Simulation summary

Compound & Symmetry & Functional & ΔEf [eV atom⁻¹] \\
\hline
orthorhombic KEuPd5Cu5 & #35 & PBEsol & -0.16 \\